DFT results

* Al5Ni [P2/m]: PET-OMat-S (machine-learned potential) (remark: without LO-TO splitting) top optical phonon 378 cm-1
* ordered Ga0.25Al0.75P0.25Sb0.5As0.25 [Pm]: PBEsol+D3 (remark: doubtful: it includes the strain energy of another functional's geometry) energy of mixing from GaAl3PAs3 and GaAl3PSb3 in the Pm structure 2.354 meV/atom
* TiSiO4 [F-43m], neutral titanium vacancy (V_Ti), supercell size: 24 atoms: PBE net spin moment of the cell 4 μB, largest spin moment on one atom 0.672 μB
* SnZrS2Se2, chlorine-for-selenium substitution (Cl_Se) in a sheet, 12.5% Cl doping: PBE density of states within about 0.4 eV of the Fermi level 0.126 states/eV per atom